| Formula | Case | Functional | Remark | Result |
|---|---|---|---|---|
| the reaction Ru(tmm)(CO)3* → Ru(CH2C(CH)CH2)(CO)3* + H* on Ru(0001) | tmm: trimethylenemethane | rev-vdW-DF2 | this method missed its lab check | reaction barrier measured from the adsorbed reactant 0.36 eV; transition-state energy referenced to the vapour-phase reactant -3.04 eV |
| the reaction CH2CHCCH2* → CH2CHCCH* + H* on Mo(110) | - | r²SCAN+rVV10//rev-vdW-DF2 | the same calculation in rev-vdW-DF2 missed its lab check | reaction barrier measured from the adsorbed reactant 0.28 eV |
| the reaction SiH2OCH(CH3)2* → SiHOCH(CH3)2* + H* on Si-terminated C54-TiSi2(111) | - | RPBE//rev-vdW-DF2 | - | reaction barrier measured from the adsorbed reactant 0.44 eV |
| reaction Ti(CH3CH(CH3)O)N* → Ti(CH3CH(CH3)O)* + N* on N/Ti-terminated TiN(100) | - | rev-vdW-DF2 | this method missed its lab check | reaction barrier measured from the adsorbed reactant 3.26 eV |
| cyclo[CH(SiCl₃)CHCHCHCH]* -> cyclo[CH(SiCl₂)CHCHCHCH]* + Cl* on Si-terminated TaSi₂(101̄2) | - | RPBE//rev-vdW-DF2 | - | reaction barrier measured from the adsorbed reactant 1.72 eV; transition-state energy referenced to the vapour-phase reactant 1.79 eV |
| SiCl₂F* → SiClF* + Cl* on the Si-terminated (101̄1) surface of hexagonal MoSi₂ | - | optB88-vdW//rev-vdW-DF2 | the same calculation in rev-vdW-DF2 missed its lab check; the saddle has no imaginary mode on a rigid slab | reaction barrier measured from the adsorbed reactant 0.10 eV |
| reaction Ir(C2H4)2(acac)* → Ir(C2H4)(acac)* + C2H4* on Ir(111) | acac: acetylacetonate | optB88-vdW//rev-vdW-DF2 | the same calculation in rev-vdW-DF2 missed its lab check; it probably has a faster way to split; DFT didn't follow the whole path | reaction barrier measured from the adsorbed reactant 0.46 eV; transition-state energy referenced to the vapour-phase reactant -2.02 eV |
| surface reaction SiH₂I* → SiHI* + H* on the Si-terminated PtSi(011) surface (axes b < a < c) | - | optB88-vdW//rev-vdW-DF2 | the same calculation in rev-vdW-DF2 missed its lab check | reaction barrier measured from the adsorbed reactant 0.58 eV |
| surface reaction HCl(ads) → Cl(ads) + H(ads) on Cu(111) | - | r²SCAN+rVV10//rev-vdW-DF2 | the same calculation in rev-vdW-DF2 missed its lab check | reaction barrier measured from the adsorbed reactant 0.10 eV; transition-state energy referenced to the vapour-phase reactant -0.15 eV |
| SiClF₃* → SiF₃* + Cl* on Ru/Si-terminated RuSi(110) with the CsCl structure | - | optB88-vdW//rev-vdW-DF2 | the same calculation in rev-vdW-DF2 missed its lab check | reaction barrier measured from the adsorbed reactant 0.64 eV; transition-state energy referenced to the vapour-phase reactant 0.29 eV |
| reaction Rh(Me-amd)* → Rh(CH3NC(CH3)NCH2)* + H* on Rh(111) | Me-amd: N,N'-dimethylacetamidinate | optB88-vdW//rev-vdW-DF2 | the same calculation in rev-vdW-DF2 missed its lab check | reaction barrier measured from the adsorbed reactant 0.69 eV |
| reaction SiClOC(CH3)(CHC(CH3)(O))* → acac* + SiCl* on Ni/Si-terminated NiSi(010) (axes b < a < c) | acac: acetylacetonate | r²SCAN+rVV10//rev-vdW-DF2 | the same calculation in rev-vdW-DF2 missed its lab check | reaction barrier measured from the adsorbed reactant 0.47 eV |
| CH₃CHCH₂(a) → CH₃CHCH(a) + H(a) on CoSi₂(110)-Co/Si | - | r²SCAN+rVV10//rev-vdW-DF2 | the same calculation in rev-vdW-DF2 missed its lab check; the barrier may be too low, as DFT didn't follow the whole path | reaction barrier measured from the adsorbed reactant 1.02 eV; transition-state energy referenced to the vapour-phase reactant -0.51 eV |
| the reaction SiClF* → SiCl* + F* on Co/Si-terminated CoSi(100) | - | rev-vdW-DF2 | this method missed its lab check | reaction barrier measured from the adsorbed reactant 0.66 eV |
| surface reaction SiClI₂* → SiI₂* + Cl* on the Si-terminated IrSi(011) surface (axes b < a < c) | - | r²SCAN+rVV10//rev-vdW-DF2 | the same calculation in rev-vdW-DF2 missed its lab check; the saddle has no imaginary mode on a rigid slab | reaction barrier measured from the adsorbed reactant 0.14 eV |
| splitting of adsorbed SiH₂Br into adsorbed SiH₂ and one bromine adatom on the silicon-terminated (210) face of TiSi (axis lengths b < c < a) | - | RPBE//rev-vdW-DF2 | - | reaction barrier measured from the adsorbed reactant 0.06 eV |